We ran GGA-PBEsol on Au2Ag2Pt (space group P2/m) (superlattice with 1/1 periodicity) and found that its mean distance from Au to its 12 nearest neighbours is 2.849 Å and its mean distance from Ag to its 12 nearest neighbours is 2.850 Å.